| Formula | Symmetry | System | Theory | Formation energy [eV per atom] | expt. |
|---|---|---|---|---|---|
| RbInTe2 | I4/mcm | - | HSE06+D3 | -0.86 | - |
| Ni16Ti7SbO32 | P-43m | - | PBEsol | -1.58 | - |
| Cs3OBr | P63/mmc | - | r²SCAN+rVV10 | -1.58 | - |
| Sc8Ti9RhB36 | R-3m | - | r2SCAN | -0.96 | - |
| CuInSiTe4 | I-4 | - | r²SCAN+rVV10 | -0.22 | - |
| Li2BaPt3 | P6/mmm | - | r2SCAN | -0.78 | - |
| VSeS | R3m | - | r²SCAN+rVV10 | -0.95 | - |
| Zr7VPd16Ga8 | Fm-3m | no spin | r2SCAN | -0.70 | - |
| BiCu3S3 | P212121 | - | r2SCAN | -0.29 | formation enthalpy -209.9 kJ/mol (298 K, EMF) |
| Cd15NiO16 | Im-3m | - | HSE06 | -1.04 | - |
| LuHg5 | Cmmm | - | r2SCAN | -0.19 | - |
| orthorhombic barium disilicate | - | no spin | r2SCAN | -3.17 | BaSi2O5 (Pnma): formation enthalpy -609 kcal/mol (298 K) |
| Ca19Ag8N7 | Fm-3m | - | r2SCAN | -0.61 | - |
| BeAlH5 | P21 | - | r2SCAN | -0.07 | - |
| LaPtSn2 | Immm | - | r²SCAN+rVV10 | -0.97 | - |
| Ba3Ir(CN)3 | P63/m | - | r2SCAN | -0.78 | - |
| Ga4AsSe3 | I4/mmm | - | r²SCAN+rVV10 | -0.36 | - |
| Dy4RuTe | Pnma | - | r2SCAN | -0.75 | - |
| Al3BN4 | Cm | - | r²SCAN+rVV10 | -1.36 | - |
| half-Heusler TiRhSb | F-43m | - | r2SCAN | -0.94 | - |
| Li60Ta11PO60 | C2/m | - | r2SCAN | -2.50 | - |
| NaHf3N4 | Cmmm | - | r2SCAN | -1.69 | - |
| Ni4Pb3Sn | Pmmn | - | r2SCAN | 0.01 | - |
| FeSi3 | P21/m | - | r2SCAN | -0.09 | - |
| Ba3SrMg2Si4O14 | Cm | - | r2SCAN | -3.23 | - |
| YFe10Si2 | Immm | - | r2SCAN | -0.19 | - |
| Hf3Al2 | P42/mnm | - | r2SCAN | -0.38 | - |
| Fe2Co3Si | P-3m1 | - | r2SCAN | -0.34 | - |
| dicobalt silicide (Co2Si) | Pnma | - | PBEsol | -0.54 | formation enthalpy -27.6 kcal/mol (298 K, listed as formation energy) |
| Ta4ReAs4 | I4/m | - | r2SCAN | -0.53 | - |
| Si2Te | P-1 | - | r²SCAN+U+rVV10 | 0.20 | - |
| YAl15As16S48 | Cm | - | optB86b-vdW | -0.65 | - |